crystal & system & functional & remark & IR band intensity per simulation cell (sum over both field directions parallel to the surface) [km/mol] \\
\hline
amorphous SiO2 surface model (OH coverage = 4.1 nm⁻²) & band of the umbrella of CH3 bonded to N (one mode per cell) at the reacting site after the step (O)2Hf(NEtMe)2* + H2O → (O)2Hf(NEtMe)(OH)* + HNEtMe (earlier: Hf(NEtMe)4 binds at O-H and loses NEtMe as HNEtMe, then the grafted group loses NEtMe as HNEtMe to another O-H), 1.5 nm² supercell & DFT (PBEsol) & not checked against measurements; one small patch, and a learned potential made the glass; the product may have lower forms; rough, from few k-points & 5.5 \\